| compound | symmetry | system | functional | calculated band gap E$_{g}$ [eV] |
|---|---|---|---|---|
| C$_{8}$H$_{18}$N$_{2}$O$_{4}$ | C2/m, No. 12 | at 3 GPa | HSE12 | 7.07 |
| Pb$_{5}$SnSe$_{6}$ | P$\bar{3}$m1, No. 164 | (11$\bar{2}$0) biaxial strain, ε = +3% | B3LYP | 0.92 |
| ordered Rb$_{0.5}$Na$_{0.5}$ScS$_{2}$ | P$\bar{6}$m2, No. 187 | - | MS2 | 2.21 |
| Sr3MoO6 | P21/c | - | DFT (PBEsol) | 2.35 |
| Rh$_{3}$Ga | I4/mmm, No. 139 | - | DFT-LDA | 0.00 |
| C$_{4}$Cl$_{3}$CoO$_{4}$Sn | R3, No. 146 | - | HSE06+D3 | 4.46 |
| BaMn2Al2 | I4/mmm | on the lattice of BaMn2Sn2 | DFT (r2SCAN) | 0.00 |
| Mg2SnSiAs4 | I-4 | +1% biaxial strain in the (100) plane | BLYP+D3(BJ) | 1.10 |
| In2Al3N3P2 | R3m | +1.5% uniaxial strain along [0001] | DFT (r2SCAN) | 0.00 |
| C$_{3}$H$_{5}$N$_{3}$O$_{4}$ | Cc, No. 9 | at 3 GPa | DD-r2SCANH | 6.63 |
| ZrSe2O6 | P-3m1 | - | DFT (r2SCAN) | 4.41 |
| corundum-type Mg$_{4}$Ta$_{2}$O$_{9}$ | P$\bar{3}$c1, No. 165 | (0001) biaxial strain, ε = +0.75% | B3LYP | 6.18 |